formula & case & functional & remark & oxygen-17 quadrupolar coupling C_Q [MHz] & quadrupolar asymmetry \\
\hline
a-In–Ga–Zn–O with cation ratio In:Ga:Zn = 4:2:3 & O atom (bonded to 3 In and 1 Zn; 3.06 Å from the defect) at an O vacancy (charge +2; the missing O was bonded to 2 In, 1 Ga and 1 Zn; nearest metals In at 2.1 Å, Zn at 2.3 Å, Ga at 2.5 Å, In at 2.7 Å and In at 3.4 Å) & r²SCAN & such values missed their lab check; a learned potential made the glass & 2.40 & 0.74 \\